First-principles data

sapphire (Al2O3), (Y_Al + O_i) complex, charge +1, spin 1/2, about C1 symmetry, nucleus: Y with 10 O at 2.02 to 3.05 Å, part of the defect, 2.45 Å from the atom with the most spin
functional: r2SCAN on HSE06 geometries
net spin on the atom (in its Voronoi cell): -0.005 electrons

V_O in amorphous In-Ga-O (In:Ga = 2:1 at. ratio), N = 180 atoms, sample 3
functional: HSE06 (relaxed in HSE06) + transition-state theory with r2SCAN prefactors
remark: a learned potential made the glass; not checked against measurements
log10 of the diffusivity's Arrhenius prefactor in cm²/s (charge +2, 100 to 400 °C): 0.1